Calculated properties

According to r2SCAN, In2O3 (R-3) (+0.75% shear strain between [11-20] and [1-100]) has a total energy per atom referenced to zero strain of 0.186 meV/atom and a shearing stress of 0.591 GPa.